Calculated properties

When the initial uptake of tetrakis(dimethylamido)hafnium after the inhibitor pyridine (100 Pa; a full layer wherever it stays) on Mo(110) (clean) vs. a-HfO<sub>2</sub> (6.7 OH nm⁻²) (precursor pressure of 10 Pa) is calculated with transition-state theory on r2SCAN+rVV10 (no better than guessing on published processes) (remark: this method missed its lab check on sticking probabilities; first steps on ideal surfaces, not a film's selectivity; one patch of a glass that a learned potential made; this approach missed its lab check on selectivity), the base-10 logarithm of the uptake rate on Mo(110) relative to HfO<sub>2</sub> at 150 °C is -26.1, the base-10 logarithm of the uptake rate on Mo(110) relative to HfO<sub>2</sub> at 250 °C is -23.0 and the base-10 logarithm of the uptake rate on Mo(110) relative to HfO<sub>2</sub> at 350 °C is -20.9.